DFT results

ZrPdAg [I4mm] was studied in DFT-PBEsol (remark: without LO-TO splitting), where its highest Γ-point phonon frequency equals 201 cm⁻¹. Within PET-OMAD-S (machine-learned potential), Au2Sr3Ge2 [C2/m] (remark: without LO-TO splitting) is found to have a highest Γ-point phonon frequency of 188 cm⁻¹.